formula & symmetry & method & atomic volume [Å^3/atom] \\
\hline
Mn7Ni17Sn8 & Fm-3m & r2SCAN & 14 \\